First-principles data

| compound | space group | case | theory | remark | work function [eV] |
|---|---|---|---|---|---|
| tetragonal MnNi₃(1 0 0) surface | I4/mmm | slab thickness = 5.2 Å | DFT-PBEsol | not the ground state | 4.81 |
| rhombohedral CoPt₂Cu₂(10-11) surface | R-3m | slab thickness = 4.6 Å | DFT-PBEsol | - | 5.16 |
| tetragonal Pd₄Ag₅(0 0 1) surface | I4/mmm | slab thickness = 7.9 Å | DFT (r2SCAN) | doubtful: the k-mesh, or the interpolation on it, may be too coarse | 4.65 |
| orthorhombic Zr₃Fe(1 0 0) surface | Cmcm | slab thickness = 6.5 Å | DFT (r2SCAN) | doubtful: the cells may be in different spin or electronic states, so their differences needn't come from the stated change | 3.31 |
| orthorhombic Sr₂Au(0 0 1) surface | Pnnm | slab thickness = 11.2 Å | MS-PBEl | - | 2.59 |
| ZrCl | - | neutral Zr vacancy in a sheet, 36-atom cell | hybrid DFT (HSE06) | doubtful | 4.64 |
| ZrVTe4 | - | As substituting for Te (next to 1 V and 2 Zr) in a sheet, 1 in 24 | hybrid DFT (HSE06) | doubtful: this k-mesh is coarse for a metal | 5.22 |
| rhombohedral Ti₄Ir₂Co(10-11) surface | R-3m | slab thickness = 10.9 Å | DFT-PBEsol | - | 3.75 |
| orthorhombic Pd₅NiGeSi₂(0 1 0) surface | Amm2 | slab thickness = 5.6 Å | hybrid DFT (HSE06) | - | 4.63 |
| SrMgPd4Sn2 | R-3m | (11-20) surface, 11.3 Å film | hybrid DFT (HSE06) | - | 3.90 |
| tetragonal Zr₂Ni₂GaSb(1 1 0) surface | I-42d | slab thickness = 10.5 Å | DFT-PBEsol | - | 3.94 |
| orthorhombic Mg₈Ag₂In(0 1 0) surface | Imm2 | slab thickness = 7.1 Å | DFT (LDA) | - | 3.22 |